Calculations on trigonal BaSi2(11-20) [P-3m1] (t_film = 8.2 Å) with r2SCAN yield a surface energy γ of 0.50 J/m^2. Calculations on MgCd3Zn4O8 [P3m1] with PBEsol yield an E_f of -1.43 eV/atom. Calculations on a sheet of ScSb3SeTe5 [Cm] (1 layer) with GLLB-SC yield a calculated VBM–CBM gap of 1.23 eV. With SCAN, we obtain for a Ge dopant on a B site in calcite-type AlBO3 (substituted fraction x = 1/8) (remark: doubtful: it includes the strain energy of another functional's geometry) a ΔE_sub of 6.48 eV.